Computed values

L12 NbZn3 (space group Pm-3m); isotropic Eliashberg theory in PBEsol; superconducting temperature by isotropic Eliashberg theory: 0.0 K